Computed values

[r2SCAN+rVV10] Cu (111), bare, reaction RuO4 → RuO3* + O* at a full inhibitor layer of 1-hexyne (bound by BuCCH → C6H9* + ½ H2; 6.1 per nm²), in-plane cell area 1.48 nm² (remark: not checked against measurements; from a constrained structure, not a true saddle; the inhibitors move aside, over an unknown barrier; the top may be a constrained point on the way into the layer): TS energy relative to separated reactants = -0.05 eV, transition-state energy difference between the inhibited and uninhibited surfaces (inhibited − uninhibited, each at its best site) = 2.76 eV